Computed values

Formula & Space group & Case & Theory & Remark & Result \\
\hline
ordered Sn0.25Si0.75 & Pmmn, no. 59 & (100) face, 10.1 Å film with H-terminated surfaces & DFT-PBEsol & - & ionization energy 4.66 eV \\
Ag3In4Sn & P3m1, no. 156 & neutral In_Sn, 32-atom host supercell & BLYP & doubtful & density of states within about 0.4 eV of the Fermi level 0.360 states/eV per atom \\
Cd2Te3Zn & P1, no. 1 & substitutional vanadium impurity at the Zn site (site 2 of 2), sublattice concentration 1/4 & DFT-PBEsol & doubtful: the moment doesn't fit the electron count, so bands are partly filled on this k-mesh & net spin moment of the cell 2.894 μB; largest spin moment on one atom 2.457 μB \\
RuSi2Sr & P2_1/m, no. 11 & - & DFT (r2SCAN) & - & lattice constant a 4.636 Å; lattice constant b 4.040 Å; lattice constant c 8.441 Å; density 5.277 g/cm³; mean distance to the nearest neighbour 2.567 Å; β of the conventional cell 102.9 ° \\
NZr4 & Pm-3m, no. 221 & S_N, sublattice concentration 1/8 & DFT (r2SCAN) & doubtful & substitution energy 0.45 eV \\
CrIr4 & - & (110) surface slab, thickness ≈ 8 Å, indexed as {210} in the underlying cubic cell, Co substituted for the outermost Ir & hybrid DFT (HSE06) & doubtful & work function 4.41 eV \\
BiMg6Sn5 & Immm, no. 71 & - & N12 & - & theoretical band gap 0.00 eV \\
Ge3MgRh4Sr2 & P-4m2, no. 115 & - & DFT-PBEsol & - & density of states within about 0.4 eV of the Fermi level 0.428 states/eV per atom \\
Ca3Cu3Zn8 & C2/m, no. 12 & - & HSE12s & - & density of states within about 0.4 eV of the Fermi level 0.359 states/eV per atom \\
Co4Sb2Sc & P4_2/mnm, no. 136 & - & optPBE-vdW & - & density of states within about 0.4 eV of the Fermi level 1.237 states/eV per atom; spin polarisation near the Fermi level -40.73 %; largest spin moment on one atom 0.988 μB \\
ordered CrW0.5Mo0.5N2 & P-6m2, no. 187 & - & DFT-PBEsol & - & volume 9.0 Å³/atom \\
MoReSn2S8 & P1 & Sb substituting for Sn (site 1 of 2), 1 in 6 & optB88-vdW & - & density of states within about 0.4 eV of the Fermi level 0.332 states/eV per atom \\
AuLaSb & P6_3/mmc, no. 194 & - & DFT (r2SCAN) & - & theoretical gap between filled and empty levels 0.000 eV \\
CrTa8 & I4/mmm, no. 139 & - & TM & - & density of states within about 0.4 eV of the Fermi level 1.254 states/eV per atom \\
Al5CoIr4 & P4/mmm, no. 123 & (110) face, 4.2 Å thick film & DFT-PBEsol & - & mean distance to the nearest neighbour 2.508 Å; distance between the film's outermost nuclei 2.280 Å; shortest distance between two atoms 2.425 Å \\
HfNi2Te3 & C2/m, no. 12 & - & DFT-PBEsol & - & volume 22.2 Å³/atom \\
Sr4Te5Y & I4/m, no. 87 & (110) face, 7.2 Å thick film & DFT-PBEsol & - & density of states within about 0.2 eV of the Fermi level 0.438 states/eV per atom \\
Ag3CsSe2 & C2/m, no. 12 & (100) face, 22.8 Å thick film & r²SCAN+rVV10 & - & theoretical band gap 0.33 eV \\
LaIrCoSi2 & I-4m2 & - & hybrid DFT (HSE06) & - & density of states within about 0.4 eV of the Fermi level 0.274 states/eV per atom \\
Cr2Hf2N5Zr & R-3m, no. 166 & neutral Hf_Cr, 40-atom host supercell & r²SCAN+rVV10 & - & density of states within about 0.4 eV of the Fermi level 0.291 states/eV per atom; spin polarisation near the Fermi level 3.09 %; net spin moment of the cell 18.56 μB; largest spin moment on one atom 2.571 μB \\
Ni4Sc3Y & R-3m, no. 166 & (10-10) face, 6.4 Å thick film & DFT-PBEsol & - & work function 3.30 eV \\
CoNi4 & I4/m & (101) surface, 8.8 Å film & DFT-PBEsol & - & net magnetic moment 0.90 μB/atom \\
SrCaAl2O5 & Cm & - & rigid-ion Morse (force field) & - & bulk modulus 143 GPa \\
Ga4Si2TeSe & I-4 & - & MS-PBEl & - & hole mass (harmonic mean over directions) 0.169 m_e; energy of mixing from Ga2SiTe and Ga2SiSe in the I-42d structure 8.313 meV/atom \\
Cl5NbRb2Se & I4mm, no. 107 & W_Nb, sublattice concentration 1/4 & DFT-PBEsol & - & net spin moment of the cell 1 μB; largest spin moment on one atom 0.701 μB \\
CsI2Br & Pnma & (001) surface, 9.7 Å film & DFT (r2SCAN) & - & electron affinity 3.96 eV \\
Cu2Zn3 & Fdd2, no. 43 & (100) face, 4.3 Å thick film & DFT (r2SCAN) & - & theoretical band gap 0.00 eV \\
HfZr7N8 & P-6m2 & - & hybrid DFT (HSE06) & - & bulk modulus 270 GPa \\
Hf4ScZn5 & P4/mmm, no. 123 & (110) face, 9.2 Å thick film & HISS & doubtful: it includes the strain energy of another functional's geometry & surface energy 1.89 J/m2 \\
Fe2MnSnN & P4/mmm & - & DFT-PBEsol & doubtful & formation energy -0.20 eV/atom \\
Ir4Sn6Zr & - & (001) surface slab, film thickness ~10 Å, plane indexed on the ordered lattice, Ge replacing the outermost Sn atoms & hybrid DFT (HSE06) & - & theoretical band gap 0.00 eV \\
AsCuLaMgP & Cm, no. 8 & - & DFT (r2SCAN) & - & volume 21.4 Å³/atom \\